DFT results

transition-state theory on r2SCAN+rVV10 (no better than guessing on published processes) run on bare TiN(100) versus amorphous Si3N4 with 4.3 NH2 and 4.3 NH per nm², initial uptake of tricarbonyl(trimethylenemethane)ruthenium after the inhibitor hexanethiol (100 Pa; a full layer wherever it stays), precursor at 10 Pa (remark: this method missed its lab check on sticking probabilities; first steps on ideal surfaces, not a film's selectivity; one patch of a glass that a learned potential made; the limits are for a further step that takes 1 s or no time; the slab has a lower form; this approach missed its lab check on selectivity; uptake on Si3N4 is rough; uptake on TiN(100) may be too low) finished: lower limit of the base-10 logarithm of the rate of uptake on TiN(100) relative to that on Si₃N₄ at 150 °C = -74.0, lower limit of the base-10 logarithm of the rate of uptake on TiN(100) relative to that on Si₃N₄ at 250 °C = -60.2, lower limit of the base-10 logarithm of the rate of uptake on TiN(100) relative to that on Si₃N₄ at 350 °C = -50.8, upper limit of the common logarithm of the ratio of the uptake rate on the (100) surface of TiN to that on Si₃N₄ at 150 °C = -69.9, upper limit of the common logarithm of the ratio of the uptake rate on the (100) surface of TiN to that on Si₃N₄ at 250 °C = -55.2, upper limit of the common logarithm of the ratio of the uptake rate on the (100) surface of TiN to that on Si₃N₄ at 350 °C = -46.7